With MACE-MPA-0 (machine-learned potential), we obtain for Pb3Sn2HgTe6 [C2/m] a bulk modulus of 36 GPa.

With DFT-PBEsol, we obtain for ordered Hf0.5Ti0.5WSi2 [Pmmm, no. 47] an energy of formation of -0.25 eV/atom.

Calculations on Pu2Pt2Pb [P4/mbm, no. 127] with DFT-PBEsol (remark: without LO-TO splitting) yield a top optical phonon of 139 cm-1.

Calculations on SnGeP4Te8 [C2/m] (on the lattice of SnGeAs4Te8) with r²SCAN+rVV10 yield a mean distance to the nearest neighbour of 2.765 Å and a mean distance from the P site to its 6 nearest neighbours of 2.885 Å.

Calculations on LiVTe2 [P63/mmc, no. 194] with DFT-PBEsol (remark: without LO-TO splitting) yield a top optical phonon of 347 cm-1.

Calculations on ScB2N3 [P63/m, no. 176] with r²SCAN+SOC yield a hole mass (harmonic mean over directions) of 1.104 m_e.

With DFT-r2SCAN, we obtain for SrCaIrPtSn4 [Amm2, no. 38] a calculated band gap of 0.00 eV.

Calculations on Ti3Fe2Pd [P4/mmm, no. 123] (+3% biaxial strain in the (001) plane) with SG4 yield a calculated band gap of 0.00 eV.